Simulation summary

Formula	System	Theory	Remark	Distance of the departing oxygen atom from the attacked magnesium atom [Å]	Mg···F separation of the attacked centre and the guest molecule's F [Å]	F(molecule)–H(transferred) distance [Å]	d(O_leaving–H_transferred) [Å]
MgSiO3 glass	reaction Mg-O + HF → Mg-F + H-O of one molecule with one Mg-O bond, at one 3.05 Å bond picked as typical, with the attacked Mg bonded to 5 O, and the leaving O to 2 Si at angles of 77° and 149° to the bond, with the molecule beside it, before it reacts	r²SCAN+rVV10	a learned potential made the glass; other bonds change too	2.95	1.99	1.03	2.69